DFT results

third transition state in the aqueous oxidation of the Si-Ge bond of Si(OH)-Ge at a corner of a ten-atom cage cut from silicon and capped with H, as on a (111) face, with Si elsewhere (a cluster model of SiGe) by H2O2, 3 further explicit waters, etchant at 1 mol/L, multistep oxidation; at this point: Ge-O forms, Si-Ge breaks, O-O breaks and 3 H transfers by B3LYP-D4/C-PCM → interatomic distance r(Si-Ge) for the bond to the departing group 2.584 Å, absolute value of the imaginary frequency 363 cm^-1